Simulation summary

YIr2P2 (P-3m1, trigonal) / PBEsol, Reuss's bound at 300 K / PBEsol Reuss bulk modulus KR at room temperature: 161 GPa